β-Sr₂GeN₂ by r2SCAN → C_abs/V of a small sphere in water (400–700 nm) 4.8 μm²/μm³, C_abs/V of a small sphere in water (700–1350 nm) 8.3 μm²/μm³
Zr₄SnSe₈ in R-3m, #166 by r2SCAN+rVV10 → C_abs/V of a small sphere in water (400–700 nm) 13 μm²/μm³, C_abs/V of a small sphere in water (700–1350 nm) 6.4 μm²/μm³
Ca2IrCu3Ga4 in P-4m2 by r2SCAN → C_abs/V of a small sphere in water (400–700 nm) 24 μm²/μm³, C_abs/V of a small sphere in water (700–1350 nm) 3.6 μm²/μm³
CaAg₃O₄ in Pm-3n, #223 by r2SCAN → C_abs/V of a small sphere in water (400–700 nm) 14 μm²/μm³, C_abs/V of a small sphere in water (700–1350 nm) 28 μm²/μm³